Computed values

ThCuPO (P4/nmm); DFT-HSE06; calculated band gap 0.0 eV
crystal of ZnTe grown at anion share 0 and a temperature of 320 °C, with arsenic doping of 10^17.5 per cm³; HSE (33% exact exchange) defect energies in mass action (remark: in holes, at the solubility limit); log10 of the doping limit per cm³ 16.97
orthorhombic AgPaTe$_3$ (Cmcm, #63); r2SCANh; energy of formation -0.8 eV per atom
NdCoC2 (Amm2), (111) surface; RPBE; adsorption energy of whole N2 in RPBE -0.91 eV
orthorhombic Pr$_3$Au$_6$Sn$_5$ (Pmmn, #59); DFT-r2SCAN; volume 23 Å³ per atom
4H-SiC, doped with 10^17.5 cm⁻³ Al, grown at 1450 °C with anion share 1; r2SCAN (remark: an upper limit); log10 of the compensating charge per cm³ 12
Σ7(21$\bar{3}$0) grain boundary in ruthenium with segregated hafnium; DFT-PBE; work of separation 5.07 J/m²; segregation energy -2.03 eV per solute; embrittling potency -0.352 eV per solute; segregation energy of the least bound solute -2.03 eV
TbNi2BeB5 (Imm2); DFT-r2SCAN; density 6.69 g/cm³; states at Fermi level 0.346 per eV per atom
LiNbO2 (P63/mmc); DFT-r2SCAN; calculated least direct gap 1.84 eV
trigonal ZnHTe (P3m1, #156), hydrogen self-interstitial ($\mathrm{H_{i}}$); the study of a defect (r2SCAN, against HSE06's band edges); defect's formation energy in mid-gap, under the growth that favours it 1.05 eV
orthorhombic Ca$_2$(PO$_4$)I (Pbcm, #57); DFT-r2SCAN; energy of formation -2.9 eV per atom
alpha-Ta5Si3 (I4/mcm); r2SCAN+rVV10; energy of formation -0.6 eV per atom [experimental value: formation enthalpy -335 kJ/mol (298 K)]
cubic Li$_2$MgIr(111) (F$\bar{4}$3m, #216), different surface termination; DFT-r2SCAN; surface energy 1.0 J/m²
RbScO2 (R-3m); BEEF-vdW; calculated band gap 3.5 eV
tetragonal LaAlSi$_3$(112) (I4mm, #107); DFT-r2SCAN; surface energy 0.8 J/m²
monoclinic La$_4$Sn$_3$Sb$_8$ (C2/m, #12); r2SCAN+rVV10; density 6.96 g/cm³; energy above competing phases -19 meV/atom; cohesive energy 4.17 eV/atom; states at Fermi level 0.30 per eV per atom
monoclinic Nb$_4$WTe$_2$S$_2$ (C2/m, #12); r2SCAN+rVV10; net moment 0.0 μB per atom
type-A NiSi$_2$/Si interface with 1/3 ML of Al in plane 1 and a doping concentration of 3 × 10²⁰ cm⁻³; r2SCAN; electron barrier 0.775 eV; Fermi level's depth in the slab's own bands 0.015 eV; log10 of the p-type contact resistivity -9.18 Ω cm²
tetragonal LaSbTe (I4/mmm, #139); r2SCAN+rVV10; density 6.92 g/cm³; energy above competing phases 15 meV/atom; cohesive energy 4.66 eV/atom; states at Fermi level 0.20 per eV per atom
rhombohedral La$_2$BiI$_2$ (R$\bar{3}$m, #166); r2SCAN+rVV10; energy of formation -1.5 eV per atom
rhombohedral LiSnBr$_3$ (R3c, #161); r2SCAN+rVV10; volume 29 Å³ per atom
ThCuSb2 (P4/nmm); DFT-PBEsol; net moment 0.0 μB per atom
NdPdAs (P63/mmc); DFT-r2SCAN; density 8.40 g/cm³; energy above competing phases -27 meV/atom; states at Fermi level 0.28 per eV per atom
cubic Au$_2$ZrSn (Fm$\bar{3}$m, #225); DFT-r2SCAN; net moment 0.0 μB per atom
−2.5% strained diamond (111) with a mixed 2:1 H/CF$_3$ termination; LDA; grafting energy 0.502 eV per site; ionisation potential 4.91 eV; electron affinity 0.771 eV
orthorhombic NaNdTi$_2$O$_6$ (Pmn2$_1$, #31); DFT-HSE06 (remark: 4f levels left out); calculated band gap 3.9 eV
orthorhombic NdIrGe$_2$ (Immm, #71); DFT-PBEsol; density 10.29 g/cm³; states at Fermi level 0.37 per eV per atom
monoclinic Pb$_2$Ti$_7$SnO$_{20}$ (P2/c, #13); r2SCAN+rVV10; net moment 0.0 μB per atom
orthorhombic Dy$_3$Ag$_4$Ge$_4$(110) (Immm, #71); DFT-r2SCAN; work function 3.2 eV
monoclinic ZnW$_2$O$_2$S$_5$ (C2, #5); DFT-HSE06; calculated least direct gap 2.33 eV
orthorhombic indium oxyhydroxide (InO(OH)) (Pmn2$_1$, #31); DFT-r2SCAN; net moment 0.0 μB per atom
tetragonal Ir$_3$P$_2$ (P4/nmm, #129); DFT-r2SCAN; density 12.96 g/cm³; energy above competing phases 180 meV/atom; cohesive energy 5.99 eV/atom; states at Fermi level 0.38 per eV per atom